DFT results

1. UI2Br4 (space group P-1): r2SCAN shifted to the HSE06 gap+SOC calculated onset above band gap 0.08 eV, onset of direct absorption at 10 per μm 2.15 eV, direct absorption at 589 nm 8.3 per μm, efficiency of an ideal solar cell 0.5 μm thick by direct absorption 29.0 %
2. SrCo4Si6 (space group I-42m): r²SCAN volume 14 Å³ per atom